First-principles data

Formula	Case	Theory	Remark	ΔE‡ relative to the separated reactants [eV]	E_TS − E_IS, with the adsorbed state as initial state (IS) [eV]	Shift of the transition-state energy by the inhibitor, inhibited less uninhibited surface, each at its best site [eV]	E(adsorbed products) − E(separated reactants) [eV]
pristine TiN(100)	reaction Mo(CO)6 → Mo(CO)5* + CO* at a full inhibitor layer of butanal (bound by butanal → C4H7O* + ½ H2; 5.6 per nm²), less one molecule per cell,, slab cell with a surface area of 1.78 nm²	rev-vdW-DF2//r²SCAN+rVV10	not checked against measurements; other bonds change too; the inhibitors move aside, over an unknown barrier	1.55	1.89	2.12	0.80